DFT (PBEsol) predicts that trigonal tantalum nickel phosphide TaNi2P2 (P-3m1) has a formation energy of -0.7 eV per atom.